Simulation summary

When BaMgPF in P4/nmm is calculated with r2SCAN+rVV10, the heat of formation is -2.3 eV/atom.
When Zr2Ta4Mo2Si3Ge in C2 is calculated with PET-OMAD-S (machine-learned potential), the heat of formation is -0.5 eV/atom.